First-principles data

orthorhombic As1 Ga1 In1 N1 (space group Pmm2), neutral indium vacancy, 32-atom simulation cell, with respect to the elemental phases by TM (remark: doubtful: it includes the strain energy of another functional's geometry) → formation energy 0.64 eV
orthorhombic As1 Co1 Hf1 (space group Pnma), neutral cobalt vacancy, 24-atom simulation cell, with respect to the elemental phases by DFT-r2SCAN → formation energy 0.52 eV
tetragonal As1 P5 Sr8 (space group I$\bar{4}$), neutral hydrogen interstitial, 28-atom simulation cell, with respect to the elemental phases by r2SCAN+SOC (remark: doubtful: it includes the strain energy of another functional's geometry) → formation energy -0.66 eV
In2PSb (space group Ima2), neutral In vacancy (next to 1 P and 3 Sb), 32-atom cell, from the pure elements by DFT-HSE06 (remark: doubtful: it includes the strain energy of another functional's geometry) → formation energy 2.65 eV
monoclinic Al5 As4 In2 Sb3 (space group Cm), neutral arsenic vacancy (site 4 of 4), 42-atom simulation cell, with respect to the elemental phases by DFT-PBEsol (remark: doubtful) → formation energy 3.40 eV
monoclinic Li2 O3 Ta1 (space group C2/m), neutral tantalum vacancy, 36-atom simulation cell, with respect to the elemental phases by DFT (LDA) (remark: doubtful: it includes the strain energy of another functional's geometry) → formation energy -0.20 eV
In1 Sb1 Se3, neutral antimony vacancy in a sheet, 35-atom simulation cell, with respect to the elemental phases by r2SCAN+D4 → formation energy 1.74 eV
rhombohedral C4 Ta3 Zr1 (space group R$\bar{3}$m), neutral oxygen interstitial, 32-atom simulation cell, with respect to the elemental phases by MACE-MPA-0 (machine-learned potential) → formation energy 1.50 eV